DFT results

## IrNbAlTe₅ (P2₁/m, no. 11)
r2SCAN+rVV10 results
formation energy: -0.47 eV per atom

## WZrO₅ (P2₁/c, no. 14)
r2SCAN+rVV10 results
formation energy: -2.92 eV per atom

## OsCr₂CsO₆ (P6₃/mcm, no. 193)
r2SCAN+U results
formation energy: -1.93 eV per atom

## CuNbSiSb (Cmcm, no. 63)
r2SCAN+rVV10 results
formation energy: -0.33 eV per atom